Compound & Space group & Case & Functional & Computed bandgap [eV] & experiment \\
\hline
Pb$_{3}$Ti$_{2}$SnO$_{9}$ & Pm & +1.5% biaxial strain in the (001) plane & r²SCAN0 & 4.50 & - \\
tetragonal rutile tin(IV) oxide & - & +2% biaxial strain in the (001) plane, other dimensions held & GW (G0W0@PBE) & 1.28 & SnO2 (P42/mnm): band gap = 3.6 eV (n-type) \\